3C-SiC (F-43m), Mn on Si's site, 3C polytype, charge +1, spin 1, about Td symmetry, nucleus: C with 3 Si at 1.91 Å and 1 Mn at 1.92 Å, 1.92 Å from the atom with the most spin, mean of 4 alike by PBEsol on HSE06 geometries (remark: may be spin-contaminated) => A_iso(¹³C) -14.1 MHz, dipolar ¹³C hyperfine coupling constant T (A∥ = a_iso + 2T) -1.55 MHz, Voronoi spin population of the atom -0.038 electrons
C (Fd-3m), Al on C's site next to a vacancy of C, charge -2, spin 1/2, about C2h symmetry, nucleus: C with 4 C at 1.53 to 1.55 Å, 2.44 Å from the atom with the most spin, mean of 4 alike by HSE06 => A_iso(¹³C) 9.06 MHz, dipolar ¹³C hyperfine coupling constant T (A∥ = a_iso + 2T) 1.88 MHz, Voronoi spin population of the atom 0.013 electrons, s-projected spin magnetization within the atom's PAW sphere 0.002 electrons, p-orbital spin population in the atom's PAW sphere 0.009 electrons